Simulation summary

formula, space group, functional, result, measured
LaCuZnAs2, "P3m1, #156", DFT-r2SCAN, energy above hull (E_hull) 2 meV per atom; energy of cohesion 3.86 eV per atom; density 6.56 g/cc, -
CuCo4GaS8, "F-43m, #216", DFT-r2SCAN, energy above hull (E_hull) 0.0 meV per atom; energy of cohesion 4.12 eV per atom; density 4.79 g/cc, -
β-neptunium tribromide, -, r2SCAN+rVV10, energy above hull (E_hull) 8 meV per atom; energy of cohesion 4.28 eV per atom; density 6.64 g/cc; formation energy with SOC -1.881 eV per atom, "density 6.62 g/cm³ (β, PuBr3 type); NpBr3 (phase not stated): formation enthalpy -174 kcal/mol (298 K)"
BaLa2Se4, I-42d, r2SCAN+rVV10, energy above hull (E_hull) 0.0 meV per atom; energy of cohesion 5.45 eV per atom; density 6.13 g/cc, -
h-indium manganite, "P63cm, #185", r2SCAN+U, energy above hull (E_hull) 0.0 meV per atom; density 6.24 g/cc, -
Ca2PI, "R-3m, #166", r2SCAN+rVV10, energy above hull (E_hull) 0.0 meV per atom; energy of cohesion 4.00 eV per atom; density 3.38 g/cc; formation energy with SOC -1.640 eV per atom, -
BaHfSi3O9, "P-6c2, #188", DFT-r2SCAN, energy above hull (E_hull) 0.0 meV per atom; energy of cohesion 6.74 eV per atom; density 4.54 g/cc; formation energy with SOC -3.312 eV per atom, -
Mn2TiO6, "P-31m, #162", r2SCAN+U, energy above hull (E_hull) 27 meV per atom; density 4.92 g/cc, -